{"formula": "ZrAuInTe3", "case": "(010)-oriented film, ~8 Å thick, indexed on the ordered crystal's axes, outermost In replaced by Ag", "xc": "HSE12s", "computed energy gap [eV]": 0.00}